Formula	Symmetry	System	Method	Remark	Result
Mg3LaRh8	Cm	neutral Mg antisite on the Rh site (site 2 of 4), 36-atom cell, from the pure elements	r2SCAN+SOC	doubtful: it includes the strain energy of another functional's geometry	formation enthalpy -0.17 eV
ZrTiW2Si8	C222	neutral Ti antisite on the Si site (next to 5 Si, 1 Ti, 3 W and 1 Zr), 24-atom cell, from the pure elements	OFR2	doubtful: it includes the strain energy of another functional's geometry	formation enthalpy 0.47 eV
manganese tetrachloride	P2/c	-	r²SCAN	-	largest single-site spin moment (m_max) 2.828 μB
HfZrTiTe6	P3m1	substitutional Ta impurity at the Hf site, 1 in 4	r2SCAN+D3(BJ)	-	lattice parameter along the a axis 3.886 Å; lattice parameter c 19.98 Å; avg. dopant–NN distance (6 neighbors) 2.818 Å; volume change per atom -1.215 %
NiAs-type scandium monotelluride	-	substitutional Sb impurity at the Sc site, 1 in 18	PBEsol	-	lattice parameter along the a axis 4.165 Å; lattice parameter c 6.713 Å; avg. dopant–NN distance (6 neighbors) 3.041 Å; volume change per atom 2.774 %
bismuth telluride	Pnma	two-dimensional structure, 2 layers	rVV10	doubtful	conduction-band effective mass 0.15 m_0
HfNiAl	P-62m	(10-10) surface, 11.8 Å film	PBEsol	-	E_surf 2.43 J/m2
Ti4VGe3	I4/mcm	(101) surface, 4.4 Å film	r²SCAN	-	calculated bandgap energy 0.00 eV